{"compound": "MnFePd2", "space_group": "Pmmm", "method": "MACE-MPA-0 (machine-learned potential)", "remark": "not the ground state", "formation energy from the elements [eV/atom]": -0.12}
{"compound": "PbAl₂ZrO₆", "space_group": "R32", "system": "lattice fixed to that of BaAl₂ZrO₆", "method": "DFT-PBEsol", "average nearest-neighbor distance ⟨dNN⟩ [angstrom]": 1.993, "average nearest-neighbor distance at the 12-coordinate Pb site [angstrom]": 2.709}